DFT results

PET-MAD-S 1.6 (machine-learned potential) run on Zr2TiIr2RhIn3 (space group Amm2) finished: formation energy from the elements = -0.68 eV/atom
r2SCAN run on IrPTe (space group Pca2_1) finished: V/N = 18.7 Å3/atom
GW (G₀W₀@r2SCAN) run on Al2CO (space group P-4m2) finished: calculated maximum gap around the Fermi energy = 2.420 eV, calculated highest occupied to lowest unoccupied eigenvalue gap = 2.420 eV
r2SCAN+rVV10 run on TiNbMnRu (space group P4mm) (remark: doubtful) finished: average v_F = 4.530 10⁵ m/s
optB88-vdW run on AgAl6 (space group R-3m), Pb-for-Ag substitution, 1 in 4 finished: substitutional energy = 1.49 eV
HSE06 run on CdSnO3 (space group R-3c) finished: median optical excitation energy = 10.22 eV
HSE06 run on TiMo2Al (space group F-43m), Ni-for-Al substitution, 1 in 16 (remark: doubtful) finished: substitutional energy = -0.01 eV
PBEsol run on TiNbCo4Al2 (space group P4/mmm) finished: V/N = 12.4 Å3/atom
HSE06 run on (110)-oriented NiAu4Cu5 surface (space group P4/mmm), 4.1 Å film (remark: doubtful) finished: WF = 4.96 eV
r2SCAN run on Ag2PdSn (space group P-6m2), (11-20) surface, 6.0 Å film finished: surface energy = 0.67 J m-2
r2SCAN+SOC run on Au4Sn2Bi3 (space group C2/m), (100) surface, 11.8 Å film (remark: doubtful) finished: density of states within about 0.2 eV of the Fermi energy = 0.341 states/eV per atom
PBEsol run on alpha-MnMoO4, Ga-for-Mn substitution (site 2 of 2), 1 in 4 (remark: not the ground state) finished: substitutional energy = 0.46 eV
r2SCAN run on HfMn4Ga (space group F-43m), neutral Hf-site vacancy, 24-atom cell, from the pure elements (remark: doubtful: the cell may not be fully relaxed) finished: formation enthalpy = 3.70 eV
r2SCAN run on MgPt3O6 (space group Cmmm), Ca-for-Mg substitution, 1 in 6 finished: lattice parameter a = 7.121 Å, lattice constant b = 9.951 Å, c lattice constant = 3.195 Å, ⟨d⟩ from the doped site to its 8 NNs = 2.382 Å, lattice volume change on a per-atom basis = 1.036 %
r2SCAN run on (100)-oriented MgInAl surface (space group P4/nmm), 9.3 Å film finished: surface energy = 0.61 J m-2
r2SCAN run on CoPt6Sn (space group P4/mmm), neutral Sn-site vacancy, 32-atom cell, from the pure elements finished: formation enthalpy = 2.36 eV
vdW-DF run on ScMnCo2C (space group P4/mmm) finished: total magnetic moment per atom = 0.39 μB/atom
HISS run on NpI3 (space group Cmcm), two-dimensional structure, 1 layer finished: ionisation energy = 6.92 eV
HISS run on (001)-oriented InNbO4 surface (space group C2/m), 13.3 Å film finished: calculated band gap = 5.26 eV
WC run on VCu2 (space group I4/mmm), (101) surface, 9.8 Å film finished: density of states within about 0.2 eV of the Fermi energy = 0.966 states/eV per atom
SevenNet-0 (machine-learned potential) run on Ti4Au4AlIn3 (space group Imm2) finished: V/N = 18.0 Å3/atom
r2SCAN run on (100)-oriented MoRu4Al3 surface (space group I4/mmm), 6.4 Å film finished: mean nearest-neighbour distance = 2.561 Å, film thickness t from the outermost nuclear positions = 4.393 Å, min. internuclear distance = 2.536 Å
rVV10 run on ScAgP2Se6 (space group P-31c), two-dimensional structure, 3 layers finished: energy of cleavage = 0.37 J m-2
HSE06 run on Ag2ZnAsS4 (space group I-4), Ge-for-As substitution, 1 in 4 (remark: doubtful: it includes the strain energy of another functional's geometry) finished: substitutional energy = -2.35 eV
HSE06 run on InAlPSb (space group Cc) finished: calculated maximum gap around the Fermi energy = 1.717 eV, calculated highest occupied to lowest unoccupied eigenvalue gap = 1.717 eV
r2SCAN+rVV10+SOC run on MgRh3In2 (space group P-3m1), Pb substituting for In, 1 in 12 finished: substitutional energy = 0.96 eV
r2SCAN run on La5NS4 (space group I4/mmm), (110) surface, 8.6 Å film finished: WF = 1.99 eV
r2SCAN run on WMo2Se4Te2 (space group Cm), two-dimensional structure, 2 layers (remark: doubtful) finished: ionisation energy = 5.58 eV
LAK run on MnIr3Al2 (space group P4/mmm), neutral Al-site vacancy, 24-atom cell, from the pure elements (remark: doubtful: it includes the strain energy of another functional's geometry) finished: formation enthalpy = 3.59 eV
r2SCAN run on La2RuRh3Si2P2 (space group C2) finished: density of states within about 0.4 eV of the Fermi energy = 0.508 states/eV per atom, enthalpy of mixing ΔH_mix from the I4mm end members LaRu2SiP and LaRh2SiP = 2.132 meV per atom
PBEsol run on rock-salt CdS (space group Fm-3m), V substituting for Cd, 3.7% V (remark: doubtful: the moment doesn't fit the electron count, so bands are partly filled on this k-mesh) finished: net spin magnetisation per cell = 2.25 Bohr magnetons, largest on-site spin moment = 2.022 Bohr magnetons
PBEsol run on BaAg3In (space group I4mm), (100) surface, 5.0 Å film finished: WF = 3.40 eV